Simulation summary

According to r2SCAN, Ca6 Ni16 Si7 in Fm-3m has a formation energy of -0.46 eV per atom. According to HSE06+D3, C1 I2 Y2 in R-3m has a calculated direct band gap of 1.49 eV, a calculated SOC-corrected band gap of 0.75 eV, a theoretical density of 5.77 g/cm3 and an energy relative to competing phases of -15 meV atom⁻¹. According to r²SCAN+rVV10, Hg1 Mo2 Te4 in P-3m1 has a theoretical density of 8.12 g/cm3, an energy relative to competing phases of 19 meV atom⁻¹ and a cohesive energy (E_coh) of 3.50 eV per atom. At the LDA level, MgZrCu4 in F-43m shows a magnetization M of 0.00 Bohr magnetons per atom. At the r²SCAN+U level, Ni5 O8 in R-3m shows a theoretical density of 5.25 g/cm3 and an energy relative to competing phases of 59 meV atom⁻¹. At the r²SCAN+rVV10 level, Ba4 O9 Ti2 in Pmma shows an incompressibility of 104 GPa. At the r2SCAN level, the (11-1) surface plane of barium orthotitanate in P21/c shows a surface energy per unit area of 0.69 J/m^2. According to LAK, Bi1 Cs3 P2 Zn3 in Cmcm has a mean atomic volume of 33.1 A^3/atom. According to HSE06, Al1 Cs1 O4 Sn1 in P21 has a calculated electronic band gap of 4.23 eV. At the r2SCAN level, nickel in Fm-3m shows a largest local moment of 0.81 μ_B, a magnetization of 0.82 T and an abs((N_↑ − N_↓)/(N_↑ + N_↓)) at E_F of 76 %. As measured, Ni (Fm-3m) has an ordered moment of 0.6 μB (fcc, for Ni, 0 K, neutron diffraction) and a saturation magnetisation of 0.64 T. According to r²SCAN+rVV10, the (111) surface of Na2Ge2Se5 in Cmcm has a surface energy per unit area of 0.24 J/m^2. At the r2SCAN level, tungsten diboride in Pmmn shows a modulus of rigidity (G) of 253 GPa and a Young's modulus (Y) of 600 GPa. At the r²SCAN+rVV10 level, H1 Li2 O4 V1 in P21 shows a theoretical density of 2.66 g/cm3 and a cohesive energy (E_coh) of 4.99 eV per atom. According to HSE06, Ba1 Cu1 Li1 Te2 in Fddd has a calculated direct band gap of 1.33 eV and a calculated SOC-corrected band gap of 1.16 eV. At the PBEsol level, Ni1 Si3 Y2 in Fddd shows a theoretical density of 4.94 g/cm3, an energy relative to competing phases of 3 meV atom⁻¹ and a DOS(E_F) of 0.42 per eV per atom. At the r²SCAN+rVV10 level, Br4 Cd3 I4 Sn2 Te1 in P-3m1 shows an incompressibility of 21 GPa. According to HSE06, GaVSi7O18 in P1 has a calculated electronic band gap of 4.82 eV. According to r2SCAN, the (1-10) surface of Ca11MgGa8Al3Si12AsN36 in P1 has a surface energy per unit area of 1.74 J/m^2. According to HSE06, AlV(P2O7)2 in P-1 has a calculated electronic band gap of 2.47 eV. According to r2SCAN, CsPr2Te2I3 in Cmcm (remark: 4f moments left out) has a magnetization M of 0.00 Bohr magnetons per atom. At the PBEsol level, GeSiO4 in C2221 shows a modulus of rigidity (G) of 30 GPa and a Young's modulus (Y) of 57 GPa. At the r2SCAN level, C2 Hg1 Sb2 Zr3 in R-3m shows a mean atomic volume of 20.7 A^3/atom. According to r2SCAN, the (0001) surface plane of C2 Ga2 Ta1 Ti2 in P-3m1 (slab: large) has an E_ad of H using r²SCAN of -0.38 eV. At the r²SCAN+rVV10 level, In3 Pd2 Rh2 Zn1 in Pn-3m shows a theoretical density of 10.78 g/cm3, an energy relative to competing phases of 52 meV atom⁻¹, a cohesive energy (E_coh) of 4.28 eV per atom and a DOS(E_F) of 0.57 per eV per atom.